Within RPBE on rescaled r2SCAN geometries, I bound to the Si vacancy in CoSi (P2_13) (I next to 7 Co and 6 Si) (remark: not checked against measurements; the small cell strains the interstitial, raising its energy) is found to have a vacancy trapping energy of interstitial iodine neglecting zero-point energy (positive when trapping is favorable) of 7.52 eV and an I–vacancy binding energy (relative to interstitial I, positive for attraction, with r2SCAN ZPE correction) of 7.52 eV. Within PBEsol on rescaled r2SCAN geometries, I bound to the Ti vacancy in TiAlN2 (I4_1/amd) (I next to 6 N and 3 Ti, one Al atom moved from its own site to a site of Ti) (remark: not checked against measurements; the small cell strains the interstitial, raising its energy; the lone vacancy reconstructs, with one Al atom moved from its own site to a site of Ti) is found to have a vacancy trapping energy of interstitial iodine neglecting zero-point energy (positive when trapping is favorable) of 4.71 eV and an I–vacancy binding energy (relative to interstitial I, positive for attraction, with r2SCAN ZPE correction) of 4.72 eV. Within RPBE on rescaled r2SCAN geometries, I trapped at a vacancy of Si in RuSi (Pm-3m) (I next to 8 Ru and 6 Si) (remark: not checked against measurements; the small cell strains the interstitial, raising its energy) is found to have a vacancy trapping energy of interstitial iodine neglecting zero-point energy (positive when trapping is favorable) of 5.88 eV and an I–vacancy binding energy (relative to interstitial I, positive for attraction, with r2SCAN ZPE correction) of 5.88 eV.